First-principles data

We ran v2-sregTM on ordered LaTe0.75S0.25 (R-3m, rhombohedral) and found that its average DOS within approximately ±0.4 eV of the Fermi level is 0.625 states/eV per atom.
We ran r2SCAN on Ag_Pd in PdSr3Ba (Pm-3m, cubic) (12.5% Ag doping) and found that its average DOS within approximately ±0.4 eV of the Fermi level is 0.839 states/eV per atom.